Simulation summary

Within LAK on r2SCAN geometries, an O atom (bonded to 2 In and 1 Zn; to 3 In and 1 Zn without the defect; 1.72 Å from the defect) at an O vacancy (charge +2; the missing O was bonded to 2 In, 1 Ga and 1 Zn; nearest metals Zn at 2.3 Å, In at 2.5 Å, In at 2.7 Å, Ga at 2.9 Å and In at 3.1 Å) in amorphous In-Ga-Zn oxide (In:Ga:Zn = 3:1:1) (remark: such values missed their lab check; a learned potential made the glass; the sign means little, as η is near 1) is found to have a ¹⁷O quadrupole coupling constant (C_Q) of 2.48 MHz.
Within optB88-vdW//rev-vdW-DF2, the H-transfer step from adsorbed Mo(CH2CHCHCH2)3 to the Mo(110) surface, Mo(CH2CHCHCH2)3* → Mo(CH2CHCHCH2)2(CH2CHCCH2)* + H* (remark: this method puts whole depositions too far uphill) is found to have a reaction energy for separately adsorbed reactants and products of -0.16 eV.
the reaction cyclo[CH(SiH)CHCHCHCH]* → (Cp)* + SiH* on Si/Ti-terminated C54-TiSi2(131) (axes a < b < c) was studied in r2SCAN+rVV10//rev-vdW-DF2 (remark: the same calculation in rev-vdW-DF2 missed its lab check), where its activation energy (Ea) relative to the adsorbed reactant state equals 0.15 eV.
Within rev-vdW-DF2, the band of the antisymmetric Si-N stretch of NH bonded to two Si (one mode per cell) at the reacting site before the step N-H* + Si(nPr)Cl3 → N-Si(nPr)Cl2* + HCl on β-Si3N4(0001) with 6.0 NH2 and 6.0 NH per nm² (1.5 nm² cell) is found to have an average bond length for the stretching mode of 1.718 Å.
a vacant Si site near the boundary between HfSiO4 and a Si(001) substrate (4-fold Si-coordinated site in Si, 3.1 Å away from interface 1, where the upper Si(001) face meets HfSiO4) was studied in HSE06 hybrid DFT (remark: one site in one model; the defect moves or rebonds away from this site; this method missed its lab check), where its A_iso(29Si) of the atom with the highest spin population, q = -1 equals -149.7 MHz.
An O atom (bonded to 3 Ga at 1.83 to 2.13 Å) in amorphous In-Ga oxide (In:Ga = 1:2) (defect-free, quenched sample 7) was studied in r2SCAN meta-GGA (remark: such values missed their lab check; a learned potential made the glass), where its ¹⁷O quadrupole coupling constant (C_Q) equals 5.66 MHz and its quadrupole asymmetry parameter η equals 0.61.
A surface O atom (bonded to 2 Hf, and to Ti of the adsorbate; 0.1 Å above the adsorbate-free surface's top heavy atom) beside the adsorbed product of the step Ti(OiPr)4 → Ti(OiPr)3* + OiPr* on clean (-111)-oriented monoclinic HfO2 surface (at a coverage of 0.76/nm²) was studied in r2SCAN+rVV10 (remark: the product may have lower forms), where its smallest bonded O–Hf distance equals 2.10 Å, its distance from O to its farthest bonded Hf neighbor equals 2.29 Å and its O–Ti bond length to the adsorbate equals 1.84 Å.
Within binary-encounter-Bethe (BEB) theory on G0W0 levels//ωB97X-D3(BJ), gaseous Rh(CO)2 (name: dicarbonylrhodium) (remark: not checked against measurements) is found to have an electron-impact total ionization cross section (TICS) at 10 eV of 0.558 Å², an electron-impact total ionization cross section (TICS) at 12 eV of 1.52 Å², an electron-impact total ionization cross section (TICS) at 15 eV of 2.79 Å², an electron-impact total ionization cross section (TICS) at 20 eV of 5.24 Å², an electron-impact total ionization cross section (TICS) at 30 eV of 8.93 Å² and an electron-impact total ionization cross section (TICS) at 50 eV of 12.1 Å².